DFT results

Within LDA, a 2D sheet of 2H-MoSSe (number of layers: 4) (remark: doubtful) is found to have a work function Φ of 6.06 eV.
An Al-on-Ge substitution (Al_Ge) (4-fold site) in Sr2ScIr4Ge3 (P-4m2, #115) (1 of 12 replaced) was studied in PBEsol, where its substitutional energy equals -0.26 eV.
Zn5In2Te8 (I-4m2) was studied in r²SCAN, where its volume per atom equals 31.2 A^3/atom.
Within HSE06, a neutral S interstitial in Sc6S5 (C2/m) (33-atom cell) is found to have a mean density of states in a window of roughly ±0.4 eV centred on E_F of 0.425 states/eV per atom.
YSc2ZrSb2(100) surface (I4mm, #107) (slab thickness = 8.3 Å) was studied in LDA (remark: doubtful: it includes the strain energy of another functional's geometry), where its surface formation energy equals 1.42 J/m2.
thulium(III) hydride (P6_3/mmc, #194) was studied in HSE06, where its calculated VBM–CBM gap equals 0.00 eV.
C substituting for N (site 5 of 8) in WMo2CrN4 (P3m1) (12.5% C) was studied in r2SCAN+SOC (remark: doubtful: the average over energy may be far from the value at the Fermi level itself, and can even change the other way), where its mean density of states in a window of roughly ±0.4 eV centred on E_F equals 0.394 states/eV per atom.
ordered In0.2Al0.8P0.4As0.6 (I-4m2, #119) was studied in HSE06, where its calculated widest band gap in the vicinity of the Fermi level equals 1.975 eV and its calculated energy gap between occupied and unoccupied states equals 1.975 eV.
Within HSE06, RbZnP(11-20) surface (P6_3/mmc, #194) (slab thickness = 10.1 Å) is found to have a mean NN distance of 2.644 Å, a z_max − z_min of the slab's atomic positions of 9.199 Å and a smallest interatomic separation of 2.204 Å.
Within HSE06, the (010) surface of Sc3SiSe2 (C2/c) (11.4 Å film) is found to have a work function Φ of 3.66 eV.
Within r²SCAN, AuAsTe (Cm, #8) is found to have a mean density of states in a window of roughly ±0.2 eV centred on E_F of 0.283 states/eV per atom and a Fermi velocity averaged over the Fermi surface of 7.384 10⁵ m/s.
The (11-20) surface of Sr2PtAl (R3m) (8.7 Å film) was studied in optB88-vdW, where its work function Φ equals 3.10 eV.
calcium aluminum silicon nitride(100) surface (P2_1, #4) (slab thickness = 14.7 Å) was studied in r²SCAN, where its calculated minimum direct band gap equals 2.879 eV. When bulk CaAlSiN3 (orthorhombic, Cmc21) is measured, the band gap is 4.91 eV.
The (10-10) surface of HfNi3Ge2 (P63/mmc) (7.0 Å film) was studied in r2SCAN+rVV10, where its work function Φ equals 4.73 eV.
Within r²SCAN, an In-on-Al substitution (In_Al) in BaSrPdAl (R3m, #160) (1 of 7 replaced) is found to have a mean density of states in a window of roughly ±0.4 eV centred on E_F of 0.858 states/eV per atom.
Within HSE06, a Ta-on-Zr substitution (Ta_Zr) (site 3 of 3) in Zr5Ru6Al (C2/m, #12) (1 of 10 replaced) is found to have a substitutional energy of 0.29 eV.
Within HISS, RhNbO4(001) surface (P2/c, #13) (slab thickness = 10.2 Å) (remark: doubtful: it includes the strain energy of another functional's geometry) is found to have a surface formation energy of 1.66 J/m2.
Within HSE06, a Cl-on-Te substitution (Cl_Te) (site 1 of 2) in Y6GeTe3Se2 (C2/m, #12) (1 of 9 replaced) is found to have a mean density of states in a window of roughly ±0.4 eV centred on E_F of 0.337 states/eV per atom.
In3SnBi (P2_1/m, #11) was studied in r²SCAN, where its formation energy from the elements equals 0.05 eV atom⁻¹.
Neutral Au on the Ag site (Au_Ag) in MnAu9Ag2 (P4/mmm, #123) (simulation box of 24 atoms) was studied in PBEsol (remark: not the ground state), where its mean density of states in a window of roughly ±0.4 eV centred on E_F equals 0.359 states/eV per atom, its spin polarisation in the vicinity of the Fermi level equals -19.39 %, its cell spin magnetic moment equals 8.846 μB and its largest atomic spin magnetic moment equals 4.159 μB.
VNi3(100) surface (Pmmn, #59) (slab thickness = 8.1 Å) was studied in PET-OMat-S (machine-learned potential), where its surface formation energy equals 2.33 J/m2.
Within PBEsol, a neutral La-on-Pt antisite (site 2 of 3) in La2Pt4Zn3Al (P-4m2) (30-atom cell, from the pure elements) is found to have an energy of formation of 2.11 eV.
Within r2SCAN+rVV10, Y3Ag2Al7 (C2/m, #12) is found to have a mean density of states in a window of roughly ±0.4 eV centred on E_F of 0.338 states/eV per atom.
Within HSE06, FeCoPt4Ni4 (P4mm) is found to have a mean density of states in a window of roughly ±0.2 eV centred on E_F of 0.364 states/eV per atom, a spin polarisation in the vicinity of the Fermi level of -40.14 % and a largest atomic spin magnetic moment of 3.388 μB.